With the RPA on a reaction (on r2SCAN's orbitals, with some energies from r2SCAN+rVV10), we obtain for Sc5Zr2S8 (space group I4/mmm) (reaction: anode_Li) (remark: from its rivals) a RPA-calculated mean Li half-cell voltage on discharge to 0.05 V of 0.39 V.